Computed values

With HSE06, we obtain for an O vacancy with added H and F near the interface of amorphous HfO2 on amorphous SiO2 (0.3 Å into the amorphous HfO2 from interface 1) (remark: one site in one model) a net spin magnetic moment in charge state -1 of 1 μ_B and a largest Hirshfeld atomic magnetic moment, on Hf, in charge state -1 of 0.36 μ_B.

Calculations on Ge on Ga's site with added H near the interface of Si3N4 on the polar faces of GaN (3.2 Å from the Si3N4/Ga-face GaN(0001) interface (interface 1), on the GaN side) with HSE06 (remark: one site in one model) yield a net spin magnetic moment in charge state 0 of 0.00 μ_B.

Calculations on oxygen vacancy near the interface of germanium (001) with Al2O3 (interface no. 2, lower (001) face of Ge/amorphous Al2O3, 6.0 Å from the interface into the Al2O3, site coordinated by 3 Al) with HSE06 (remark: one site in one model) yield a net spin magnetic moment in charge state 0 of 0.00 μ_B and a shortest Al-Al distance across the vacancy in charge state 0 of 2.83 Å.

With HSE06, we obtain for Se on S's site in free-standing monolayer SnS (puckered) (remark: such sites, shapes and spins missed their lab check) a spin magnetic moment per supercell, charge state 0 of 0.0 μ_B, a d(Se–Sn) to the nearest neighbour at q = 0 of 2.69 Å, a net atomic charge of Se from Bader analysis, charge state 0 of -0.92 e, a spin magnetic moment per supercell, charge state -2 of 0.0 μ_B, a d(Se–Sn) to the nearest neighbour at q = -2 of 2.66 Å and a net atomic charge of Se from Bader analysis, charge state -2 of -0.93 e.

Calculations on Si on C's site near the interface of Al2O3 on 4H-SiC(0001) (0.5 Å into the 4H-SiC from interface 2, the C face, (000-1), of 4H-SiC against Al2O3, at a site bonded to 1 O + 3 Si) with HSE06 (remark: one site in one model; involves a charge that breaks a bond of the interface's own) yield a net spin magnetic moment in charge state -2 of 0.00 μ_B, a shortest bond distance from the Si atom, to a neighbouring O, charge state -2 of 1.650 Å and an IAO charge on the silicon atom (q = -2) of 0.37 e.

Calculations on O interstitial near the amorphous Al2O3/amorphous InGaZnO4 interface (within amorphous Al2O3, 5.0 Å off interface 2, attached to 1 O in charge state q = +2, to 3 Al in charge state q = -2) with HSE06 (remark: one site in one model; its depth differs with its charge) yield a net spin magnetic moment in charge state -1 of 1 μ_B, a shortest bond distance from the O atom, to a neighbouring Al, charge state -1 of 1.751 Å, an IAO charge on the oxygen atom (q = -1) of -0.92 e and a largest Hirshfeld atomic magnetic moment, on O, in charge state -1 of 0.56 μ_B.

With HSE06, we obtain for Sc adsorbed on free-standing single-layer 2H-MoSe2 (remark: the same atoms are lower as another defect; the spin is unsure; such sites, shapes and spins missed their lab check) a spin magnetic moment per supercell, charge state -1 of 0.0 μ_B.

With HSE06, we obtain for C on O's site with added F near the interface of amorphous HfO2 on amorphous InGaZnO4 (3.1 Å into the amorphous InGaZnO4 from interface 1) (remark: one site in one model) a net spin magnetic moment in charge state +3 of 0.00 μ_B.

With HSE06, we obtain for an N vacancy near the interface of SiO2 on the polar faces of Al0.25Ga0.75N (3.2 Å into the Al0.25Ga0.75N from interface 2, the N face, (000-1), of Al0.25Ga0.75N against SiO2, at a site bonded to 2 Al + 2 Ga) (remark: one site in one model) a net spin magnetic moment in charge state +2 of 1 μ_B, a smallest Al-Ga spacing across the vacancy for defect charge +2 of 3.39 Å and a largest Hirshfeld atomic magnetic moment, on Ga, in charge state +2 of 0.23 μ_B.

Calculations on an O vacancy with 2 H atoms added near the interface between HfO2 and Si(001) (1.1 Å deep in a-HfO2 from interface 1 (top (001) surface of Si)) with HSE06 (remark: one site in one model) yield a net spin magnetic moment in charge state +1 of 1 μ_B and a largest Hirshfeld atomic magnetic moment, on Si, in charge state +1 of 0.28 μ_B.

With r²SCAN, we obtain for Y interstitial in hydrogenated amorphous silicon (a-Si:H, 10 at.% H) (in the +2 charge state, mean over the most stable site of each cell) (remark: a learned potential made the glass; charge or spin leaves the guest in some cells) a total spin moment of the cell of 1 μ_B.

With HSE06, we obtain for substitutional Mn on the B site (Mn_B) in freestanding monolayer h-BN (remark: such sites, shapes and spins missed their lab check) a spin magnetic moment per supercell, charge state +1 of 3 μ_B, a d(Mn–N) to the nearest neighbour at q = +1 of 1.75 Å, a net atomic charge of Mn from Bader analysis, charge state +1 of 1.58 e, a spin magnetic moment per supercell, charge state 0 of 4 μ_B, a d(Mn–N) to the nearest neighbour at q = 0 of 1.81 Å and a net atomic charge of Mn from Bader analysis, charge state 0 of 1.50 e.

Calculations on N on Si's site with added H near the interface of pseudomorphic Si0.75Ge0.25 on Si(001) (7.2 Å on the silicon side of interface no. 1) with HSE06 (remark: one site in one model) yield a net spin magnetic moment in charge state 0 of 0.00 μ_B.

With HSE06, we obtain for the Si_2Ge≡Ge• dangling bond with added O, near the SiO2/relaxed Si0.5Ge0.5(001) interface (0.9 Å from interface 1 on the Si0.5Ge0.5 side) (remark: one site in one model; the passivant also bonds to other atoms; its rebonding leaves an atom further out short of a bond) a net spin magnetic moment in charge state -1 of 0.00 μ_B, a shortest bond distance from the O atom, to a neighbouring Si, charge state -1 of 1.635 Å and an IAO charge on the oxygen atom (q = -1) of -0.85 e.

Calculations on F on As's site in free-standing monolayer arsenene (buckled honeycomb) with HSE06 (remark: the same atoms are lower as another defect; such sites, shapes and spins missed their lab check) yield a spin magnetic moment per supercell, charge state +1 of 1 μ_B, a d(F–As) to the nearest neighbour at q = +1 of 1.79 Å, a net atomic charge of F from Bader analysis, charge state +1 of -0.74 e, a spin magnetic moment per supercell, charge state 0 of 0.0 μ_B, a d(F–As) to the nearest neighbour at q = 0 of 1.78 Å and a net atomic charge of F from Bader analysis, charge state 0 of -0.73 e.

Calculations on a Si dangling bond (backed by three Si) with added O near the interface of SiO2 on Si0.75Ge0.25(001) strained to Si (0.8 Å from interface 2 on the Si0.75Ge0.25 side) with HSE06 (remark: one site in one model; the passivant also bonds to other atoms) yield a net spin magnetic moment in charge state -1 of 0.00 μ_B, a shortest bond distance from the O atom, to a neighbouring Si, charge state -1 of 1.599 Å and an IAO charge on the oxygen atom (q = -1) of -0.90 e.